First-principles data

Ta2S in P4/nmm, #129 / HSE / calculated band gap 0.00 eV
C11H4Cl2F3N5O3S4 in P-1 / r2SCAN+rVV10 / calculated band gap 0.85 eV
PuLaK2O6 in Fm-3m, #225 / HSE / calculated band gap 3.34 eV
Na2Li2SrBi2 in R-3m / HSE / calculated band gap 0.87 eV
NiFe2Cr in Cmm2, #35 / r²SCAN / calculated band gap 0.00 eV
C18H20N6O6 in P-1, #2 / HSE / calculated band gap 4.02 eV
NbTi2N in R-3m, #166 / r²SCAN / calculated band gap 0.00 eV
PdLa2O5 in I4/m, #87 / r²SCAN / calculated band gap 0.00 eV
HfSe2Cl12 in Fdd2, #43 / HSE / calculated band gap 4.09 eV
C14H22CoN4O12 in P-1, #2 / HSE / calculated band gap 3.95 eV
AgPtSbS3 in P212121 / r²SCAN / calculated band gap 1.02 eV
Sr4Sn3O10 in I4/mmm / HSE / calculated band gap 3.61 eV